First-principles data

We ran r²SCAN on PdSiSe (P213) and found that its formation energy from the elements is -0.42 eV per atom.